Computed values

At the r2SCAN level, Zr at the bcc Mo Σ11 (332)[1$\bar{1}$0] symmetric tilt boundary (substituting for Mo 1.9 Å from the boundary plane, one solute atom per 0.93 nm²) (remark: this method missed its lab check) shows a segregation energy relative to a substitutional site in bulk Mo (negative = favorable segregation) of 0.37 eV.